Simulation summary

Compound & Space group & Theory & Result \\
\hline
Na5Au3Hf4O12 & C2/m & HSE & calculated smallest valence-to-conduction band separation at the same k-point 3.39 eV; calculated band gap in the presence of spin-orbit coupling 3.17 eV \\
hexagonal Mg2SnTe3 & P63/mmc & r2SCAN+rVV10 & G 25 GPa; tensile modulus 64 GPa \\
spinel MgSc2Se4 & Fd-3m & r2SCAN+rVV10 & bulk modulus B 65 GPa \\
orthorhombic BaAgScTe3 & Cmcm & r²SCAN & theoretical density 6.01 g/cm^3; energy relative to competing phases 24 meV/atom; atomization energy per atom 3.97 eV per atom \\
monoclinic RbZr4Cl5 & P2/c & r2SCAN+rVV10 & elongation of the Wulff shape 1.01; flatness of the equilibrium crystal shape 5.96; area fraction of the dominant facet family in the Wulff shape 76 %; average surface energy γ_avg of the Wulff particle 0.32 J/m²; ΔE_f (5 nm particle) -1.596 eV per atom; degree of sphericity of the equilibrium crystal habit 0.56 \\
rhombohedral Hf2ZrC2F2 & R-3m & r²SCAN & calculated electronic band gap 0.00 eV \\
V2AlC MAX phase & P63/mmc & r²SCAN & volume 11.8 Å³ per atom \\
triclinic Ag3SF & P-1 & r2SCAN+rVV10 & G 11 GPa; tensile modulus 32 GPa \\
tetragonal Mg2OTe & P4/nmm & HSE & calculated smallest valence-to-conduction band separation at the same k-point 3.23 eV; calculated band gap in the presence of spin-orbit coupling 2.49 eV \\
cubic Hf6Zr2N & Fm-3m & r²SCAN & elongation of the Wulff shape 1; flatness of the equilibrium crystal shape 1; area fraction of the dominant facet family in the Wulff shape 47 %; average surface energy γ_avg of the Wulff particle 1.80 J/m²; ΔE_f (5 nm particle) -0.094 eV per atom; degree of sphericity of the equilibrium crystal habit 0.94 \\
orthorhombic CsHg2 & Imma & r2SCAN+rVV10 & G 6 GPa; tensile modulus 16 GPa \\
triclinic Y6Hf12Ga4N9(0 0 1) & P-1 & r²SCAN & surface energy per unit area 1.73 J/m² \\